1. Bi$_{2}$O$_{2}$Te$_{0.875}$Se$_{0.125}$ [I4/mmm], configurationally random alloy: hybrid DFT (HSE06) smallest direct gap among the calculated k-points 1.77 eV, calculated band-gap bowing -0.56 eV